[r2SCAN+D3(BJ)] Ga2PSb (I-42d, #122), (110) face, 16.3 Å thick layer: ionization potential = 5.1 eV
[r2SCAN] AuP8Pd3 (R-3, #148): lattice constant a = 8.191 Å, lattice constant c = 10.06 Å
[PBEsol+D3(BJ)] InGeTe3 (P-31m), sheet, 1 layer: calculated band gap = 0.9 eV
[PBEsol] inverse perovskite InNSm3, point defect Sn_In, sublattice concentration 1/8: lattice constant a = 4.910 Å, mean distance from the doped site to its 12 nearest neighbours = 3.462 Å, change in volume per atom = -0.136 %
[MACE-MPA-0 (machine-learned potential)] C4NbTaTi2 (P4mm, #99), (110) face, 11.0 Å thick layer: surface energy = 1.9 J/m²
[WC] Nb3Ga2C (P4132) (remark: doubtful: it includes the strain energy of another functional's geometry): energy of formation = -0.5 eV per atom
[r2SCAN] VFePtPd (I-4m2), (100) surface, 5.6 Å film (remark: doubtful): work function = 4.4 eV
[rev-vdW-DF2] Al3W (Pmm2, #25): density of states within about 0.4 eV of the Fermi level = 0.337 states/eV per atom
[r2SCAN] O2V (Cmcm, #63), (110) face, 14.0 Å thick layer: largest spin moment on one atom = 1.513 μB
[HSE06+BSE] MoSTe (Pmmn, #59), two-dimensional crystal, 1L: binding energy of the lowest direct exciton = 0.471 eV, energy of the lowest bright exciton = 1.325 eV
[MACE-MPA-0 (machine-learned potential)] B2Cr2Ni (Immm, #71): shear modulus (Hill average) = 169.2 GPa, Young's modulus (Hill average) = 421.4 GPa, Poisson's ratio (Hill average) = 0.245, longitudinal speed of sound in a polycrystal = 8.453 km/s, transverse speed of sound in a polycrystal = 4.913 km/s, elastic Debye temperature = 788.2 K
[BEEF-vdW] Al4Au3Fe2Rh3 (I4/mmm, #139): net moment = 0.5 μB per atom
[r2SCAN] Cd5SSeTe3 (Cm, #8), (010) face, 6.7 Å thick layer: electron affinity = 3.8 eV
[optB88-vdW] Cr9W4 (R-3m, #166): calculated band gap = 0.0 eV
[PBEsol] Al2As5GaIn2 (C2, #5), (100) face, 13.9 Å thick layer: surface energy = 0.9 J/m²
[PET-OMAD-S+D3(BJ) (machine-learned potential)] CdS2TeZn2 (P3m1, #156), point defect V_S⁰ (next to 1 Cd and 3 Zn), 24-atom supercell, referenced to the pure elements: defect formation energy = 3.4 eV
[AM05] AlMo6Ti (C2/m, #12): density of states within about 0.4 eV of the Fermi level = 0.729 states/eV per atom
[HSE06] alpha-OsP4, (010) face, 14.0 Å thick layer: ionization potential = 5.9 eV
[r2SCAN] AsCuS4Sn (Imma, #74), point defect V_Sn⁰, 28-atom supercell: mean outward shift of the defect site's first shell of neighbours = -0.082 Å, largest shift of a host atom = 0.923 Å
[HSE06] TlBr2I (C2/m), Se substituting for Br, 1 in 16: calculated widest gap near the Fermi level = 0.946 eV, net spin moment of the cell = 1 μB, largest spin moment on one atom = 0.450 μB
[r2SCAN] C4Hf3Zr (P4/mmm, #123), point defect Ta_Hf (site 1 of 2), sublattice concentration 1/12: lattice constant a = 3.285 Å, lattice constant c = 9.290 Å, mean distance from the doped site to its 6 nearest neighbours = 2.275 Å, change in volume per atom = -0.835 %
[CHGNet 0.3.0 (machine-learned potential)] F8Fe2Mn (I-42m, #121) (remark: not the ground state): volume = 12 Å³ per atom
[HSE06] GaHfIr2 (Fmmm, #69): calculated band gap = 0.0 eV
[r2SCAN] I5K3Na2 (Immm, #71): volume = 40 Å³ per atom
[r2SCAN] Mo3W4 (C2/m, #12): density of states within about 0.4 eV of the Fermi level = 0.497 states/eV per atom
[PET-OMat-S (machine-learned potential)] BaCdCs2S4Zn (Cm, #8): bulk modulus = 18 GPa
[LDA] Ge3Sn (R3m, #160), point defect P_Ge (next to 4 Ge), 8.33% P substitution: density of states within about 0.4 eV of the Fermi level = 0.167 states/eV per atom
[r2SCAN] Al4BaO8Pb (Pm, #6): density = 4.724 g/cm³, mean distance to the nearest neighbour = 1.856 Å, lattice constant a = 5.132 Å, lattice constant b = 8.604 Å, lattice constant c = 5.284 Å, β of the conventional cell = 119.0 °
[PBEsol] Mn (Cmcm, #63), point defect B_i⁰, 24-atom supercell, referenced to the pure elements: defect formation energy = 0.6 eV
[LDA] CaMg5P4 (P-3m1), neutral P vacancy (next to 7 Mg), 40-atom cell (remark: doubtful: the moment doesn't fit the electron count, so bands are partly filled on this k-mesh): net spin moment of the cell = 0.857 μB, largest spin moment on one atom = 0.044 μB
[N12] SbTeBr (P3m1): calculated smallest direct gap = 0.805 eV
[r2SCAN] CCr2Si2Y2 (C2/m, #12), (100) face, 4.3 Å thick layer: density of states within about 0.2 eV of the Fermi level = 0.461 states/eV per atom, spin polarisation near the Fermi level = 48.17 %